Computed values

Compound; Case; Theory; Remark; Result
Si(110), with one H on each top Si atom; "etch step (*Si)(*SiH)SiF2 + HF(g) + HF(g) → (*SiH)SiF3 + *SiH + HF(g) (HF breaking the Si-Si back bond, with a second HF as the proton's relay; once the site has reacted with 1 HF), 1.25 nm² cell"; r2SCAN+rVV10; "this method missed its lab check on barriers; a higher saddle may lie on the way"; "activation barrier (from the adsorbed state) 1.34 eV; transition-state energy (relative to the separated reactants) 0.59 eV; reverse barrier (from an intermediate) 2.84 eV"
glassy Al2O3; reaction Al-O + HF → Al-F + H-O of one molecule with one Al-O bond, for the bond that gave the lowest TS in the search; r2SCAN on r2SCAN+rVV10 geometries; "barely checked against measurements; a learned potential made the glass; probably about 0.2 eV too low, to judge by coupled cluster on molecules; the search is unsure in glasses with a metal; the molecule may have easier ways to react; includes the molecule's move from another atom, where it may react more easily"; activation barrier (from the molecule's lowest state beside the bond) 0.04 eV
methylated amorphous SiO2 as a model for SiOCH, with 2.8 Si–CH3 nm⁻² and 1.4 OH nm⁻²; "reaction toluidine → C7H8N* + H* (by N-H scission, opening one of the surface's Si-O bonds; toluidine = p-toluidine), lateral cell area: 1.45 nm²"; rev-vdW-DF2//r2SCAN+rVV10; "r2SCAN+rVV10 missed its lab check on barriers; one patch of a glass that a learned potential made; the slab may have a lower form"; "activation barrier (from the adsorbed state) 1.93 eV; transition-state energy (relative to the separated reactants) 0.94 eV"
AlN(0001) surface terminated by NH2 on three quarters of the top Al and by NH3 on the remaining quarter; reaction N-H* + Ru(acac)3 → N-Ru(acac)2* + Hacac (Ru(acac)3 = tris(acetylacetonato)ruthenium), lateral cell area: 1.00 nm²; r2SCAN+rVV10; "this method missed its lab check on barriers; a higher saddle may lie on the way; crowded by its periodic images; the polar slab has an unscreened field"; "activation barrier (from the adsorbed state) 1.27 eV; transition-state energy (relative to the separated reactants) 0.38 eV"